First-principles data

tetragonal BaLaTi₂O₆ (space group P4/mmm); PBEsol+DMFT; largest lasting moment of a d shell in the paramagnet 0.198 μB; largest instantaneous moment of a d shell 1.257 μB; mass enhancement of the quasiparticles 1.394
CaNiSi2 (space group P63/mmc), (11-20) surface, 7.7 Å film; HISS; density of states within about 0.2 eV of the Fermi level 0.270 states/eV per atom
CaLa5Au6 (space group Immm), (001) surface, 15.7 Å film; PBEsol (remark: doubtful); density of states within about 0.2 eV of the Fermi level 0.765 states/eV per atom
monoclinic calcium hexafluorotitanate (space group C2/m), Lu-on-Ca substitution (LuCa), on 1 of 4 sublattice sites; WC; substitution energy 0.0 eV
orthorhombic V₃Ni₅ (space group Pbam), Zr-on-vanadium substitution (Zr(V)) (next to 8 Ni and 4 V), on 1 of 12 sublattice sites; BEEF-vdW; density of states within about 0.4 eV of the Fermi level 1.105 states/eV per atom
tetragonal zinc cyanamide (110) (space group I4̄2d), 6.2 Å slab; PET-OMAD-S+D3(BJ) (machine-learned potential); surface energy 0.5 J/m²
CuAu-ordered copper indium sulfide, Ti-on-In substitution (TiIn), on 1 of 8 sublattice sites; GAM; calculated widest gap near the Fermi level 0.570 eV; calculated gap between filled and empty levels 0.080 eV; vs measured: undoped CuInS2 (chalcopyrite, I-42d): band gap = 1.55 eV
rock-salt ZnO (space group Fm-3m), Ge substituting for Zn, 1 in 16; DD-r²SCANH (remark: doubtful); calculated widest gap near the Fermi level 1.583 eV; vs measured: undoped ZnO (wurtzite, P63mc): band gap = 3.37 eV
monoclinic La₄BiAs₂ (space group P2₁/m), neutral interstitial Ne (Neᵢ), 28-atom cell, μi = μi(pure element); BEEF-vdW (remark: doubtful: it includes the strain energy of another functional's geometry); formation energy 1.4 eV
cubic Ba₂SnBiO₆ (space group Fm3̄m), As-on-Sn substitution (AsSn), on 1 of 4 sublattice sites; PBEsol (remark: doubtful); substitution energy 0.8 eV
monoclinic Ag₅CuAl₄ (space group Pm), neutral antisite Ag on the Al sublattice (AgAl) (site 4 of 4), 40 atoms per supercell; PBEsol; density of states within about 0.4 eV of the Fermi level 0.261 states/eV per atom
tetragonal Ti₄CrPd₃ (110) (space group P4/mmm), 6.2 Å slab; PBEsol; density of states within about 0.2 eV of the Fermi level 1.217 states/eV per atom; spin polarisation near the Fermi level -9.85 %; largest spin moment on one atom 1.440 μB